First-principles data

compound  space group  system  theory  theoretical band gap [eV]
Fe2O7PV  -  (010) film, t_film ≈ 8 Å, surface ∥ parent {11-20}_hex, S replacing the outermost O  HSE06 hybrid DFT  1.38
AuBi2Sn  No. 59  -  HSE06 hybrid DFT  0.00